Simulation summary

HSE06 gives a Si dopant on a N site in monoclinic Al2 As2 In1 N1 (space group Cm, no. 8) (site fraction 1/6) a density of states within about 0.4 eV of the Fermi level of 0.123 states/eV per atom.

PBEsol+DMFT gives the (100) surface plane of tetragonal Co2 P2 Zr1 (space group I4/mmm, no. 139) (5.5 Å thick film) a calculated band gap of 0.00 eV.